TiZrGe$_{2}$Si$_{2}$ (F222), -1.5% biaxial strain in the (001) plane by PBE => maximum distance from Si to its first-shell neighbors 2.912 Å, strain perpendicular to the (001) plane 0.445 %
YSc2InN4 (P4mm), -2.25% biaxial strain in the (001) plane, other dimensions held by GW (G0W0 from PBE) => calculated band gap 1.2 eV
Pb2CGe (Pmn21) by PET-OMAD-S (machine-learned potential) => bulk modulus B$_{0}$ 56 GPa
CrHfN$_{2}$ (P-6m2), on the lattice of HfTiN2 by HSE06 => maximum atom-resolved spin moment 2.522 μ_B